Computed values

Crystal & Space group & Case & Functional & DOS near E$_F$ (about ±0.2 eV) [states/eV per atom] \\
\hline
hexagonal TaCo(10$\bar{1}$0) & #194 & 12.9 Å slab & DFT-r2SCAN & 1.208 \\